First-principles data

hybrid DFT (HSE06) predicts that MgNb2C (#8) has a calculated energy band gap of 0.00 eV.